According to r2SCAN+rVV10, the band of the antisymmetric Si-H stretch of SiH2 bonded to C and Si (one mode per cell) at the reacting site before the step SiH2CH3* → SiH* + CH4(g) (at two bonded surface atoms (Si-SiH2CH3 and Si-H)) on (110)-oriented silicon with hydrogen surface termination outside the reaction site (1.3 nm² supercell) (remark: not checked against measurements; this method's intensities are noisy on Si and Ge, and weak ones by twofold or more) has an infrared intensity (per cell, field normal to the surface) of 0.0 km/mol. At the DFT-PBEsol level, the band of the O-H stretch of hydrogen-bonded OH bonded to Si (the 3rd highest in wavenumber of 3 such; one mode per cell) at the reacting site after the step O-H* + Si(nPr)(OMe)3 → O-Si(nPr)(OMe)2* + MeOH on α-cristobalite SiO2(101) with 4.9 single silanols per nm² (1.6 nm² cell) (remark: not checked against measurements; the product may have lower forms; rough, from few k-points) shows an infrared intensity (per cell, summed over both in-plane directions) of 1700 km/mol.